First-principles data

formula & symmetry & case & functional & remark & result \\
\hline
O diffusion along the Σ3 (112)[1-10] symmetric tilt grain boundary in bcc Mo & - & - & GGA-PBEsol & the same calculation in r2SCAN missed its lab check; the saddle lies below the minimum in this method, so it's no true barrier & activation energy in the easiest direction minus the bulk value 1.05 eV; E$_{a}$,gb(min) − E$_{a}$,bulk + ΔE$_{seg}$ -0.54 eV \\
an isolated pair of neutral Cr and Zr atoms & - & lowest electronic state found, relative to the separate atoms & scalar-relativistic PBE0 & not checked against measurements & V(r = 1.2 Å) 34.90 eV; V(r = 1.3 Å) 19.86 eV; V(r = 1.4 Å) 10.86 eV; V(r = 1.5 Å) 5.420 eV; V(r = 1.6 Å) 2.378 eV; V(r = 1.8 Å) -0.143 eV \\
(CH3)2NNH2(ads) → N(CH3)2(ads) + NH2(ads) on N-covered Rh(111), initial N coverage 6.0 atoms nm⁻² & - & surface cell area 1.01 nm² & harmonic transition-state theory on optB88-vdW//rev-vdW-DF2 & the same calculation in rev-vdW-DF2 missed its lab check on clean surfaces' barriers; the layer has a lower arrangement that the search missed; the layer rearranges into a higher form than its reference, and a lower one may exist & lg(k$_{fwd}$/s⁻¹) at 200 °C 8.0; lg(k$_{fwd}$/s⁻¹) at 300 °C 9.1; lg(k$_{fwd}$/s⁻¹) at 400 °C 9.9; log10(k$_{rev}$/s⁻¹) at 300 °C, per site at unit coverages 5.3 \\
the gas-phase ion-pair formation e⁻ + CHF2I → CF2I⁺ + H⁻ + e⁻ & - & - & CCSD(T)//ωB97X-D3(BJ) & not checked against measurements & thermodynamic threshold energy at 0 K 11.53 eV \\
InGaZnO$_{4}$ (amorphous, low density, 4.75 g/cm³) & - & O atom (neighbours Ga at 1.86 Å (which has 3 O), Zn at 1.88 Å (4 O), In at 2.23 Å (6 O), Zn at 2.31 Å (5 O); 2.87 Å from the defect) at interstitial H (charge -1; as H on metal; nearest metals Ga at 1.6 Å, Zn at 2.4 Å, Ga at 3.3 Å, Zn at 3.4 Å and Zn at 3.5 Å) & LAK ΔSCF on r²SCAN geometries & not checked against measurements; a learned potential made the glass; usually not the lowest form at this charge; without the cell's charged background, about 0.2 eV higher per unit of positive charge & O 1s core-level binding energy shift relative to the O average in the defect-free film -0.11 eV \\
cubic Sc$_{2}$O$_{3}$ & Ia$\bar{3}$, No. 206 & Ge$_{\mathrm{Sc}}$, Wyckoff 8a site, 6-fold coordinated by O, mean neighbour distance 2.12 Å & r²SCAN with HSE06 band edges & the host's gap may be too narrow; this method missed its lab check & (-/+) charge transition level above the VBM 4.14 eV; (-/+) charge transition level below the CBM 1.56 eV \\
NiCl$_{2}$ (10$\bar{1}$4) & - & reaction Ni* + 2 Cl* + 2 Hhfac(g) → Ni vacancy + Ni(hfac)2(g) + 2 HCl(g) at a top Ni atom (originally bonded to 5 Cl), surface area of 1.44 nm² per cell & ωB97M-V//r²SCAN+rVV10 & r2SCAN+rVV10 missed its lab check on which materials etch; a structure isn't fully relaxed; another spin state is close in energy & overall reaction energy per removed atom 2.83 eV \\
β-Si3N4(0001) with 6.0 OH and 6.0 NH per nm² & - & tetrakis(ethylmethylamido)hafnium adsorbed, 1.50 nm² cell & r²SCAN+rVV10 & the slab has a lower form & change in surface dipole moment per simulation cell upon adsorption (positive when its positive end faces outward) 0.75 e Å; adsorption-energy ZPE correction 0.03 eV; ΔS$_{ads}$ (harmonic, 250 °C, 1 bar) -238 J/(mol K) \\
surface reaction Al(Me-amd)I(ads) → Al(Me-amd)(ads) + I(ads) on IrAl(110) with mixed Al/Ir termination & - & Me-amd: N,N'-dimethylacetamidinate & r²SCAN+rVV10//rev-vdW-DF2 & the same calculation in rev-vdW-DF2 missed its lab check & transition-state energy relative to the adsorbed reactant 0.10 eV \\
gas-phase reaction TaI5 → TaI4 + I & - & - & ωB97M-V//PBE0-D3(BJ) & unsure, as CCSD(T) disagrees & bond dissociation enthalpy at 298 K 150.9 kJ/mol; reaction Gibbs free energy at 298 K and 1 bar 108 kJ/mol; reaction Gibbs free energy at 500 K and 1 bar 78 kJ/mol; reaction Gibbs free energy at 700 K and 1 bar 49 kJ/mol \\
monoclinic ZrO2 & P21/c & N on O's site, charge 0, spin 1/2, on the O site with 3 Zr at a mean 2.09 Å, about C1 symmetry, nucleus: Zr with 6 O at 2.07 to 2.28 Å and 1 N at 2.12 Å, 2.12 Å from the atom with the most spin & PBEsol on HSE06 geometries & this charge is never the stable one; the isotropic part is numerically unsure by about 3 MHz; the isotropic part lacks core polarization & ⁹¹Zr Fermi contact term A$_{iso}$ 11.1 MHz \\
diamond cubic Si & Fd$\bar{3}$m, No. 227 & Cu$_{\mathrm{Si}}$, charge +1, spin 1, about C3v symmetry, nucleus: Si with 4 Si at 2.35 to 2.38 Å, 5.87 Å from the atom with the most spin, mean of 3 alike & DD-PBE0 on HSE06 geometries & the ground state is unsure; the isotropic part lacks core polarization & ²⁹Si a$_{iso}$ -4.45 MHz; anisotropic ²⁹Si hyperfine constant b (A∥ = a + 2b) -1.68 MHz \\
reaction Ir(CH2CHCH2)(CO)3(g) → Ir(s) + CH2CCH2(g) + 3 CO(g) + 1/2 H2(g) & - & - & ωB97M-V with measured sublimation enthalpies & this method missed its lab check & ΔH$_{r}$ at 298 K 2.27 eV \\
Fe-for-Ti substitution complexed with V_O at a tetragonal PbTiO$_{3}$ 180° DW (wall plane (100)) & - & with a and b clamped to SrTiO3, charge +1, defect at (0.5, 0.5, 0.5) and (0, 0.5, 0.5) of the non-polar parent's cell, one defect per 65 Å² of wall & r²SCAN+rVV10 & - & d$_{min}$(Fe) at the lowest-energy domain-wall site 1.87 Å; net Bader charge of Fe at its preferred position at the wall 1.77 e; magnetic moment of Fe (at its best place at the wall) 4.00 μB; minimum Fe bond length in the lower-energy domain 1.85 Å; Bader atomic charge of Fe in the domain where it is most stable 1.75 e; magnetic moment of Fe (in its preferred domain) 3.98 μB \\
clean TiN(100) versus amorphous SiO$_{2}$ with a surface OH density of 4.1 per nm² & - & initial uptake of bis(ethylbenzene)molybdenum after the inhibitor butanal (100 Pa; a layer with a one-molecule gap in each cell wherever it stays), precursor supplied at 10 Pa & transition-state theory on rev-vdW-DF2//r²SCAN+rVV10 (no better than guessing on published processes) & this method missed its lab check on sticking probabilities; first steps on ideal surfaces, not a film's selectivity; one patch of a glass that a learned potential made; the limits are for a further step that takes 1 s or no time; the slab has a lower form; this approach missed its lab check on selectivity; uptake on SiO2 is rough; uptake on TiN(100) is rough & lower bound on log10 of the TiN(100):SiO$_{2}$ uptake-rate ratio at 150 °C -12.8; lower bound on log10 of the TiN(100):SiO$_{2}$ uptake-rate ratio at 250 °C -9.7; lower bound on log10 of the TiN(100):SiO$_{2}$ uptake-rate ratio at 350 °C -7.7; log10 of the TiN(100)/SiO$_{2}$ uptake rate ratio, upper limit, at 150 °C -10.4; log10 of the TiN(100)/SiO$_{2}$ uptake rate ratio, upper limit, at 250 °C -5.2; log10 of the TiN(100)/SiO$_{2}$ uptake rate ratio, upper limit, at 350 °C -1.6 \\
amorphous In-Ga-Zn oxide (In:Ga:Zn = 1:1:4) & - & Ga atom (bonded to 4 O; 3.26 Å from the defect) at interstitial H (charge -1; as a hydroxyl; nearest metals Zn at 2.4 Å, Zn at 2.5 Å, Ga at 2.5 Å, Ga at 2.8 Å and In at 3.2 Å) & LAK on r²SCAN geometries & such values missed their lab check; a learned potential made the glass; it may ionize in a larger cell; metals trap two of the electrons, and in HSE06 such forms are almost never as stable as charge +1; includes a lasting rearrangement of the glass & ⁷¹Ga QCC (C_Q) -9.4 MHz \\